First-principles data

GGA-PBEsol run on Cu2 Fe1 Pd1 (I-4m2) finished: density ρ = 9.755 g/cm^3, mean nearest-neighbor separation = 2.585 angstrom, lattice parameter a = 3.655 angstrom, unit-cell edge length c = 7.373 angstrom, mean bond length between the Pd site and its 12 nearest neighbours = 2.592 angstrom
r2SCAN meta-GGA run on Nb1 Ni1 O3 (R-3c) finished: density ρ = 5.973 g/cm^3, mean nearest-neighbor separation = 1.946 angstrom, lattice parameter a = 5.167 angstrom, unit-cell edge length c = 14.40 angstrom, mean bond length between the Ni site and its 3 nearest neighbours = 1.927 angstrom